We ran r2SCAN+rVV10 on FrHgCmSe<sub>3</sub> (No. 63) and found that its hole effective mass along [100] is 0.43 m_0, its hole effective mass along the c axis is 1.9 m_0 and its effective hole mass parallel to b is 4.5 m_0.
We ran r2SCAN+rVV10 on C<sub>9</sub>H<sub>9</sub>Br<sub>3</sub> (No. 2) and found that its m<sub>h</sub> at 24° to the (100) plane normal is 4.0 m_0, its effective hole mass along a direction tilted 8° from the c axis is 4.6 m_0 and its effective mass of holes at 9° to the ac-plane normal is 18 m_0.
When Cu<sub>2</sub>Cs<sub>3</sub>Cl<sub>5</sub> (No. 62) is calculated with r2SCAN+rVV10, the effective hole mass parallel to b is 38 m_0.
When PbLiRbO<sub>3</sub> (No. 11) is calculated with DFT (r2SCAN), the effective hole mass parallel to b is 3.6 m_0, the m<sub>h</sub>* (9° from c*) is 4.2 m_0 and the hole mass 9° off the a-axis is 23 m_0.
When Ga<sub>2</sub>Pt<sub>2</sub>NbTa (No. 6) is calculated with DFT (r2SCAN), the m<sub>h</sub>* (14° from c*) is 0.37 m_0, the hole mass 14° off the a-axis is 0.38 m_0 and the effective hole mass parallel to b is 0.39 m_0.
We ran r2SCAN+U on pseudobrookite TiFe<sub>2</sub>O<sub>5</sub> and found that its hole effective mass along [100] is 2.0 m_0, its effective hole mass parallel to b is 2.2 m_0 and its hole effective mass along the c axis is 8.2 m_0.
We ran r2SCAN+rVV10 on BaCeCu2Cl8 (P-3) and found that its hole effective mass along the c axis is 14 m_0.
When CeK<sub>2</sub>Br<sub>4</sub>Cl<sub>2</sub> (No. 12) is calculated with r2SCAN+rVV10, the effective hole mass parallel to b is 0.91 m_0 and the hole effective mass along the c axis is 1.7 m_0.